Simulation summary

Compound; Symmetry; Case; Functional; Result
NiCuAl; Amm2; in the unit cell of NiCuGa; DFT-PBEsol; lowest optical phonon at the zone centre (negative if imaginary) 83.64 cm⁻¹
B3As2Sb; I-4m2; -; DFT-PBEsol; "lowest optical phonon at the zone centre (negative if imaginary) 132.2 cm⁻¹; mean lattice thermal conductivity at 300 K 288.5 W/(m K); lattice thermal conductivity across the c axis at 300 K 350.3 W/(m K); mean lattice thermal conductivity at 300 K with a single isotope of each element 347.4 W/(m K)"
ZnCu3; Fm-3m; -; DFT (r2SCAN); lowest optical phonon at the zone centre (negative if imaginary) 163.5 cm⁻¹
CSi3; P-6m2; +2.25% biaxial strain in the (0001) plane, other dimensions held; MEAM (force field); lowest optical phonon at the zone centre (negative if imaginary) -93.28 cm⁻¹
TlGaS2; I4/mcm; -; DFT (r2SCAN); lowest optical phonon at the zone centre (negative if imaginary) -60.65 cm⁻¹
Al5As2P3; R3m; +0.75% biaxial strain in the (0001) plane; DFT (r2SCAN); "lowest optical phonon at the zone centre (negative if imaginary) 64.83 cm⁻¹; mean electronic relative permittivity 7.686; long-wavelength refractive index (mean over directions) 2.772; birefringence (extraordinary less ordinary index) -0.013"
In3BPSb3; R3m; -; PET-OMat-S (machine-learned potential); lowest optical phonon at the zone centre (negative if imaginary) 29.34 cm⁻¹
YAgAs; P63/mmc; -; hybrid DFT (HSE06); lowest optical phonon at the zone centre (negative if imaginary) 67.86 cm⁻¹
SnMo3S5Te3; P3m1; -; HSE06+D3(BJ); lowest optical phonon at the zone centre (negative if imaginary) 21.76 cm⁻¹
CdLa3O; Pm-3m; +2% uniaxial strain along [110], other dimensions held; DFT (r2SCAN); lowest optical phonon at the zone centre (negative if imaginary) 63.13 cm⁻¹
Ba2RhPd; R3m; +2.25% uniaxial strain along [1-100], other dimensions held; PET-OMAD-S (machine-learned potential); lowest optical phonon at the zone centre (negative if imaginary) 45.61 cm⁻¹
Mg3BeN2O; P4/mmm; -; MACE-MPA-0+D3(BJ) (machine-learned potential); lowest optical phonon at the zone centre (negative if imaginary) 184.2 cm⁻¹